| crystal | space group | method | remark | result |
|---|---|---|---|---|
| TlHgSbBr6 | P312 | PET-OMAD-S (machine-learned potential) | without LO-TO splitting | highest zone-center phonon frequency 153 cm-1 |
| MgZnHg₄Se₆ | Cm, #8 | HSE06 | - | computed smallest direct gap 0.742 eV |